Computed values

## Nb6AlSb (space group F4132), 2 + 2 superlattice
hybrid DFT (HSE06) results
density of states within about 0.4 eV of the Fermi level: 0.973 states/eV per atom